First-principles data

Crystal & Space group & System & Functional & Remark & Spin-up minus spin-down electron count in the atom's Voronoi cell [electrons] \\
\hline
4H-SiC & P63mc & interstitial Ir, 4H polytype, charge +2, spin 1/2, about Cs symmetry, nucleus: Si with 4 C at 1.87 to 1.88 Å, 3.76 Å from the atom with the most spin & DD-PBE0 on HSE06 geometries & this charge is never the stable one; sensitive to the k-mesh & 0.023 \\
monoclinic HfO2 & P21/c & In on Hf's site next to In on Hf's site, charge -1, spin 1/2, about C1 symmetry, nucleus: Hf with 7 O at 2.01 to 2.26 Å, 3.65 Å from the atom with the most spin & DD-PBE0 on HSE06 geometries & this charge is never the stable one & -0.001 \\